Simulation summary

Crystal & Symmetry & Method & Bulk modulus K [GPa] \\
\hline
MoIr3Pt2 & C2/m & MACE-MPA-0 (machine-learned potential) & 326 \\
ordered Ba5N2Se0.5S1.5 & P1 & PET-OMAD-S (machine-learned potential) & 35 \\
magnesium indium selenide & I-4 & r²SCAN & 30 \\
disodium peroxide & Cmce & GGA-PBEsol & 48 \\